Simulation summary

Task: estimate the DFT (r2SCAN) result for Ti4Sc7N12 (P1).
Answer: G 156 GPa and Young's modulus 375 GPa

Task: estimate the r²SCAN+rVV10 result for InZn (P63/mmc).
Answer: G 22 GPa and Young's modulus 58 GPa